At the DFT (r2SCAN) level, LuFeBe4 (P-6m2) (no spin) shows a ρ of 6.42 g/cm3, a cohesive energy (E_coh) of 4.04 eV/atom and a total DOS at the Fermi energy of 0.66 per eV per atom. At the DFT (r2SCAN) level, NaIO2F2 (Cmcm) shows a bulk modulus of 32 GPa. According to r2SCANh, Ba2LaNbO6 (C2/m) has a computed min. direct gap of 4.55 eV, a ρ of 6.22 g/cm3 and an energy above the lowest-energy combination of other phases of -15 meV/atom. According to DFT (r2SCAN), RbAg₄Br₅ (No. 82) has a formation energy from the elements of -0.72 eV/atom.